Calculated properties

formula	system	functional	remark	result
adsorbate-free W(100)	one impact of a neutral 8 eV He atom, normal incidence, impact parameters 1.21 and 1.58 Å to two top-layer W atoms, slab at 0 K, depth measured from the topmost host atom, positive inward	r2SCAN molecular dynamics	one trajectory, not a mean	kinetic energy of the slab (at 24.3 fs) 0.71 eV; kinetic energy of the slab (at 28.8 fs) 0.85 eV; kinetic energy of the slab (at 32.7 fs) 0.86 eV; kinetic energy of the slab (at 36.3 fs) 0.84 eV; kinetic energy of the slab (at 43.4 fs) 0.77 eV; kinetic energy of the slab (at 47 fs) 0.73 eV
adsorbate-free Pt(111)	one impact of a neutral 6.8 eV Xe atom, projectile launched 30° from the normal, aimed to miss one top-layer platinum atom by 1.53 Å and another by 1.72 Å, 0 K substrate, depths taken from the highest host atom, negative above it	r2SCAN molecular dynamics	one trajectory, not a mean	kinetic energy of the slab (at 122.6 fs) 1.97 eV; kinetic energy of the slab (at 158.6 fs) 1.65 eV; kinetic energy of the slab (at 218.6 fs) 1.26 eV; kinetic energy of the slab (at 248.6 fs) 1.19 eV; kinetic energy of the slab (at 278.6 fs) 1.30 eV; kinetic energy of the slab (at 338.6 fs) 1.97 eV
restructured amorphous Si₃N₄ with fluorine and NH	one impact of a neutral 25 eV Ar atom, incident along the normal, aimed at a point 0.1 Å from the highest Si atom, on a line that passes 0.69 Å from F 0.6 Å above the top and 0.10 Å from Si 0.8 Å below the top, slab at 0 K, depths below the host's highest atom, negative above it	r2SCAN molecular dynamics	one trajectory, not a mean; a learned potential made the glass	kinetic energy of the slab (at 1.2 fs) 0.00 eV; kinetic energy of the slab (at 7.1 fs) 0.00 eV; kinetic energy of the slab (at 13.1 fs) 0.07 eV; kinetic energy of the slab (at 19.7 fs) 3.32 eV; kinetic energy of the slab (at 29.1 fs) 13.62 eV; kinetic energy of the slab (at 42.2 fs) 8.67 eV
Si(100)-(2×1), with one Cl on each dimer atom	one impact of a neutral 25 eV Ar atom, incident along the normal, on a line that passes 1.91 Å from Si 1.2 Å below the top and 0.14 Å from Si 2.5 Å below the top, slab at 0 K, depths below the host's highest atom, negative above it	r2SCAN molecular dynamics	one trajectory, not a mean	kinetic energy of the slab (at 1.2 fs) 0.00 eV; kinetic energy of the slab (at 7.1 fs) 0.00 eV; kinetic energy of the slab (at 13 fs) 0.00 eV; kinetic energy of the slab (at 19 fs) 0.02 eV; kinetic energy of the slab (at 25.1 fs) 0.11 eV; kinetic energy of the slab (at 31.2 fs) 0.25 eV
rearranged form of amorphous SiO2 with F	one impact of a neutral 15 eV Ar atom, normal incidence, impact parameters 0.56 Å to F (1.4 Å deep) and 0.92 Å to Si (2.3 Å deep), slab at 0 K, depth measured from the topmost host atom, positive inward	r2SCAN molecular dynamics	the total energy wasn't well conserved; one trajectory, not a mean; a learned potential made the glass	kinetic energy of the slab (at 1.3 fs) 0.00 eV; kinetic energy of the slab (at 8.9 fs) 0.00 eV; kinetic energy of the slab (at 16.7 fs) 0.10 eV; kinetic energy of the slab (at 23.8 fs) 2.41 eV; kinetic energy of the slab (at 27.8 fs) 5.96 eV; kinetic energy of the slab (at 47.5 fs) 5.80 eV